Computed values

With SevenNet-l3i5 (machine-learned potential), we obtain for orthorhombic SnSi3 (Pmma) an average volume per atom of 24 Å³/atom.